GGA-PBEsol gives Al₂MoNaF₆ (Fm3̄m) a ΔHf of -1.82 eV atom⁻¹. LDA gives divanadium hydride (V₂H) (I4₁/amd) a ΔHf of -0.24 eV atom⁻¹. rSCAN predicts that Zn₂AuZr (Fm3̄m) has a ΔHf of -0.32 eV atom⁻¹. PET-OMAD-S (machine-learned potential) gives B₂NAs (Pmn2₁) a ΔHf of -0.06 eV atom⁻¹. RPA@r2SCAN gives RhCaAs (P6̄m2) a ΔHf of -0.80 eV atom⁻¹. SCAN+rVV10 gives ZnRh₅ (Cmmm) (remark: doubtful: it includes the strain energy of another functional's geometry) a ΔHf of -0.07 eV atom⁻¹. LAK predicts that InZr₂N (R3m) (remark: doubtful: it includes the strain energy of another functional's geometry) has a ΔHf of -1.11 eV atom⁻¹. r2SCAN+D3(BJ)-ATM predicts that CdBaF₄ (Cmc2₁) (remark: doubtful: it includes the strain energy of another functional's geometry) has a ΔHf of -3.32 eV atom⁻¹. PET-OMAD-S (machine-learned potential) predicts that SnHf₃S₈ (P2) has a ΔHf of -1.19 eV atom⁻¹. PET-OMat-S (machine-learned potential) predicts that GaTi₄SiN₂ (P6̄m2) has a ΔHf of -1.24 eV atom⁻¹. r2SCAN+SOC predicts that Mo3N (P6322) has a ΔHf of -0.21 eV atom⁻¹. HSE gives LaBa₃O₄ (I4/mmm) (remark: doubtful: it includes the strain energy of another functional's geometry) a ΔHf of -2.60 eV atom⁻¹. SOGGA predicts that V2ZrS5Te (P3m1) (remark: doubtful: it includes the strain energy of another functional's geometry) has a ΔHf of -0.92 eV atom⁻¹. GGA-PBEsol gives ZnAuBa₄ (P4/mmm) a ΔHf of -0.30 eV atom⁻¹. SevenNet-l3i5 (machine-learned potential) gives Ta₂Lu₄ScYO₁₄ (C2/m) a ΔHf of -3.40 eV atom⁻¹. r²SCAN gives GaZnHf₂ (P4/mmm) a ΔHf of -0.31 eV atom⁻¹. r²SCAN gives HfTaSi (Fmmm) a ΔHf of -0.70 eV atom⁻¹. LDA gives ordered AlP₀.₄As₀.₄Sb₀.₂ (Imm2) a ΔHf of -0.42 eV atom⁻¹. r2SCAN+rVV10 predicts that Zr₃S₂Se₃Te (P3m1) has a ΔHf of -1.58 eV atom⁻¹. rVV10 gives VNb₆TaSe₄ (I4mm) a ΔHf of -0.45 eV atom⁻¹. BLYP predicts that TaRh2Al (Fm-3m) has a ΔHf of -0.68 eV atom⁻¹. rVV10 gives Sn3Pt2S8Se2 (P3m1) a ΔHf of -0.44 eV atom⁻¹. MS1 predicts that TaNb₂ (C2/m) has a ΔHf of -0.01 eV atom⁻¹. rVV10 gives ordered Hf₀.₅Ti₀.₅SSe (P3m1) a ΔHf of -1.35 eV atom⁻¹.